r²SCAN run on Mg3Hg4Se7 (space group R3m, rhombohedral), ordered R3m structure with 29% unlike-atom pairs finished: ΔE relative to the R3m ordered structure (14% unlike pairs) = 1.485 meV per atom
r²SCAN run on Cd5SSeTe3 (space group R3m, rhombohedral), ordered R3m structure with 7% unlike-atom pairs finished: ΔE relative to the R3m ordered structure (14% unlike pairs) = 0.039 meV per atom